Calculated properties

compound  symmetry  case  method  remark  result
MgZnGa6  P4/mmm  Si substituting for Ga (next to 8 Ga, 2 Mg and 2 Zn), 1 in 24  PBEsol  -  density of states within about 0.4 eV of the Fermi level 0.362 states/eV per atom
BaRh3Ge2  P6/mmm  -  r²SCAN  doubtful  density of states within about 0.4 eV of the Fermi level 0.366 states/eV per atom
Ba2Sr7  P-3m1  neutral Sr vacancy (next to 3 Ba and 5 Sr), 36-atom cell  HISS  -  density of states within about 0.4 eV of the Fermi level 1.303 states/eV per atom
SrCa11  P4/mmm  -  LDA  -  density of states within about 0.4 eV of the Fermi level 1.214 states/eV per atom
FeGaGe  Fddd, #70  -  PBEsol  -  density of states within about 0.4 eV of the Fermi level 0.507 states/eV per atom; spin polarisation near the Fermi level -22.50 %; largest spin moment on one atom 1.142 μB
Pt₃Al  I4/mcm, #140  -  TM  -  density of states within about 0.4 eV of the Fermi level 0.505 states/eV per atom
Sc₃Ga  Pm3̄m, #221  neutral vacancy on the Ga sublattice, 32-atom supercell  LDA  -  density of states within about 0.4 eV of the Fermi level 1.495 states/eV per atom
Mg5PdZn2  Fmmm  Au substituting for Pd, 1 in 8  PBEsol  -  density of states within about 0.4 eV of the Fermi level 0.322 states/eV per atom
Ba2AuCu3As4  C222  -  PBEsol  -  density of states within about 0.4 eV of the Fermi level 0.356 states/eV per atom
Ni3In  P63/mmc  Cd substituting for In, 1 in 6  rVV10  -  density of states within about 0.4 eV of the Fermi level 1.168 states/eV per atom; spin polarisation near the Fermi level -23.51 %; largest spin moment on one atom 0.227 μB
Sc₂PdCu  Fm3̄m, #225  neutral vacancy on the Sc sublattice, 32-atom supercell  PBEsol  -  density of states within about 0.4 eV of the Fermi level 0.727 states/eV per atom
Pd₅Al₂  C2/c, #15  substitutional Pt impurity at the Pd site (12-fold site), sublattice concentration 1/20  vdW-DF3-opt2  -  density of states within about 0.4 eV of the Fermi level 0.364 states/eV per atom
Y₃Au₇Ga₄  P1̄, #2  -  HSE06  -  density of states within about 0.4 eV of the Fermi level 0.389 states/eV per atom
Co3Ga  Fm-3m  Ni substituting for Co (next to 8 Co), 1 in 24  GAM  -  density of states within about 0.4 eV of the Fermi level 1.190 states/eV per atom; spin polarisation near the Fermi level -69.96 %; net spin moment of the cell 35.72 μB; largest spin moment on one atom 1.941 μB
Sr₃ZnN  R3̄m, #166  -  SG4  -  density of states within about 0.4 eV of the Fermi level 0.770 states/eV per atom
NiAs-type AlP  P63/mmc  Se substituting for P, 1 in 18  r2SCAN+D3(BJ)  doubtful  density of states within about 0.4 eV of the Fermi level 0.059 states/eV per atom
NaTlSbCl₆  P312, #149  neutral O at an interstitial site, 27-atom supercell  PBEsol  -  density of states within about 0.4 eV of the Fermi level 0.163 states/eV per atom
K₂BaTa₃O₉  P3̄m1, #164  neutral vacancy on the K sublattice, 30-atom supercell  MS0  -  density of states within about 0.4 eV of the Fermi level 0.123 states/eV per atom
Sc3Ru2Ni  P4/mmm  -  HISS  -  density of states within about 0.4 eV of the Fermi level 0.366 states/eV per atom
Fe₆NiGaN₂  Fm3̄m, #225  neutral Ni on the Ga site, 40-atom supercell  LDA  -  density of states within about 0.4 eV of the Fermi level 1.140 states/eV per atom; spin polarisation near the Fermi level -10.28 %; net spin moment of the cell 32.36 μB; largest spin moment on one atom 1.265 μB
IrGaO₄  I4₁md, #109  substitutional C impurity at the O site (next to 2 Ga and 1 Ir), dopant: C, 6.25%  r²SCAN  -  density of states within about 0.4 eV of the Fermi level 0.351 states/eV per atom
MoMnGaN  P3̄m1, #164  neutral Mn on the Ga site, 32-atom supercell  OFR2  -  density of states within about 0.4 eV of the Fermi level 0.606 states/eV per atom; spin polarisation near the Fermi level -26.56 %; net spin moment of the cell 18.44 μB; largest spin moment on one atom 3.375 μB
BaAuPb6  P4/mmm  -  BEEF-vdW  -  density of states within about 0.4 eV of the Fermi level 0.413 states/eV per atom
CaZnIn4  Cmcm  -  LDA  doubtful  density of states within about 0.4 eV of the Fermi level 0.366 states/eV per atom